r²SCAN run on BaSnAs in P21/m finished: average distance from the Sn site to its 2 nearest neighbors = 3.106 Å